| Formula | System | Theory | Remark | Result |
|---|---|---|---|---|
| a-InGaZnO4 cooled at a rate of 3 × 10¹² K/s | O atom (neighbours Zn at 1.89 Å (which has 4 O), In at 2.04 Å (6 O), In at 2.04 Å (5 O)), non-defective cell, melt-quench realization 1, spectrum broadened by 1 eV, photon energies calibrated using the experimental ZnO peak | LAK with a full core hole on r²SCAN geometries | such values missed their lab check; a learned potential made the glass | oxygen K-edge photoabsorption onset (defined by σ reaching 0.25 Mb) 531.61 eV; E_centroid (O K-edge XAS, 528–548 eV) 538.42 eV; O K-edge NEXAFS peak position (1st of 5) 534.4 eV; O K-edge NEXAFS peak energy (2nd peak out of 5) 536.7 eV; E_peak (O K-edge absorption, peak 3 of 5) 539.3 eV; oxygen K-edge absorption peak energy (4th of 5 peaks) 544.7 eV |
| amorphous In-Ga-Zn oxide (In:Ga:Zn = 4:2:3) | O atom (neighbours Ga at 1.87 Å (which has 4 O), In at 2.22 Å (6 O), In at 2.32 Å (6 O)), defect-free, quenched sample 1, 1 eV broadening, energy scale calibrated to ZnO's measured peak | r²SCAN with a full core hole | such values missed their lab check; a learned potential made the glass | oxygen K-edge photoabsorption onset (defined by σ reaching 0.25 Mb) 531.45 eV; E_centroid (O K-edge XAS, 528–548 eV) 537.84 eV; O K-edge NEXAFS peak position (1st of 2) 533.0 eV; O K-edge NEXAFS peak energy (2nd peak out of 2) 536.6 eV |
| amorphous oxide with a metal composition of In:Ga:Zn = 2:1:2 | O atom (of a hydroxyl; neighbours Zn at 1.94 Å (which has 4 O), In at 2.06 Å (5 O); H at 0.979 Å; 0.98 Å from the defect) at interstitial H (charge +1; as a hydroxyl; nearest metals Zn at 2.5 Å, Zn at 2.5 Å, Zn at 2.5 Å, In at 2.6 Å and In at 2.7 Å), smeared by 1 eV, energy axis anchored to the peak position measured for ZnO | LAK with a full core hole on r²SCAN geometries | such values missed their lab check; a learned potential made the glass; the structure isn't a minimum in HSE06 | oxygen K-edge photoabsorption onset (defined by σ reaching 0.25 Mb) 533.07 eV; E_centroid (O K-edge XAS, 528–548 eV) 539.81 eV; O K-edge NEXAFS peak position (1st of 3) 537.1 eV; O K-edge NEXAFS peak energy (2nd peak out of 3) 540.0 eV; E_peak (O K-edge absorption, peak 3 of 3) 543.2 eV |
| indium gallium oxide (amorphous, 1 In per 1 Ga) | O atom (neighbours Ga at 1.80 Å (which has 4 O), In at 2.14 Å (6 O), In at 2.22 Å (6 O)), non-defective cell, melt-quench realization 4, spectrum broadened by 1 eV, photon energies calibrated using the experimental ZnO peak | LAK with a full core hole on r²SCAN geometries | such values missed their lab check; a learned potential made the glass | oxygen K-edge photoabsorption onset (defined by σ reaching 0.25 Mb) 531.86 eV; E_centroid (O K-edge XAS, 528–548 eV) 538.58 eV; O K-edge NEXAFS peak position (1st of 4) 533.4 eV; O K-edge NEXAFS peak energy (2nd peak out of 4) 535.8 eV; E_peak (O K-edge absorption, peak 3 of 4) 539.8 eV; oxygen K-edge absorption peak energy (4th of 4 peaks) 546.3 eV |
| amorphous oxide with a metal composition of In:Ga:Zn = 3:1:1 | O atom (neighbours In at 2.08 Å (which has 6 O), In at 2.17 Å (5 O), In at 2.18 Å (4 O); 2.82 Å from the defect) at an O vacancy (charge 0; the missing O was bonded to 3 In; nearest metals In at 1.9 Å, In at 1.9 Å, In at 2.0 Å, Ga at 3.5 Å and In at 3.8 Å), smeared by 1 eV, energy axis anchored to the peak position measured for ZnO | r²SCAN with half a core hole | such values missed their lab check; a learned potential made the glass | oxygen K-edge photoabsorption onset (defined by σ reaching 0.25 Mb) 529.86 eV; E_centroid (O K-edge XAS, 528–548 eV) 538.19 eV; O K-edge NEXAFS peak position (1st of 4) 532.6 eV; O K-edge NEXAFS peak energy (2nd peak out of 4) 535.0 eV; E_peak (O K-edge absorption, peak 3 of 4) 538.5 eV; oxygen K-edge absorption peak energy (4th of 4 peaks) 541.9 eV |
| amorphous oxide with a metal composition of In:Ga:Zn = 3:1:2 | O atom (neighbours Zn at 1.79 Å (which has 3 O), In at 2.06 Å (5 O), In at 2.06 Å (5 O); 3.19 Å from the defect) at an O vacancy (charge +2; the missing O was bonded to 2 In, 1 Ga and 1 Zn; nearest metals In at 2.1 Å, In at 2.3 Å, Ga at 2.4 Å, Zn at 2.9 Å and Ga at 3.3 Å), smeared by 1 eV, energy axis anchored to the peak position measured for ZnO | LAK with a full core hole on r²SCAN geometries | such values missed their lab check; a learned potential made the glass; includes a lasting rearrangement of the glass | oxygen K-edge photoabsorption onset (defined by σ reaching 0.25 Mb) 531.47 eV; E_centroid (O K-edge XAS, 528–548 eV) 538.44 eV; O K-edge NEXAFS peak position (1st of 2) 533.3 eV; O K-edge NEXAFS peak energy (2nd peak out of 2) 540.7 eV |
| amorphous oxide with a metal composition of In:Ga:Zn = 10:1:1 | O atom (neighbours Ga at 1.92 Å (which has 5 O), In at 2.05 Å (5 O), In at 2.13 Å (5 O)), non-defective cell, melt-quench realization 2, spectrum broadened by 1 eV, photon energies calibrated using the experimental ZnO peak | r²SCAN with half a core hole | such values missed their lab check; a learned potential made the glass | oxygen K-edge photoabsorption onset (defined by σ reaching 0.25 Mb) 531.50 eV; E_centroid (O K-edge XAS, 528–548 eV) 538.79 eV; O K-edge NEXAFS peak position (1st of 4) 534.0 eV; O K-edge NEXAFS peak energy (2nd peak out of 4) 536.8 eV; E_peak (O K-edge absorption, peak 3 of 4) 540.2 eV; oxygen K-edge absorption peak energy (4th of 4 peaks) 545.6 eV |
| amorphous oxide with a metal composition of In:Ga:Zn = 1:3:6 | O atom (neighbours Zn at 2.01 Å (which has 4 O), Ga at 2.06 Å (5 O), Zn at 2.16 Å (5 O), In at 2.21 Å (6 O)), non-defective cell, melt-quench realization 4, spectrum broadened by 1 eV, photon energies calibrated using the experimental ZnO peak | r²SCAN with a full core hole | such values missed their lab check; a learned potential made the glass | oxygen K-edge photoabsorption onset (defined by σ reaching 0.25 Mb) 532.11 eV; E_centroid (O K-edge XAS, 528–548 eV) 538.23 eV; O K-edge NEXAFS peak position (1st of 3) 533.9 eV; O K-edge NEXAFS peak energy (2nd peak out of 3) 536.7 eV; E_peak (O K-edge absorption, peak 3 of 3) 540.0 eV |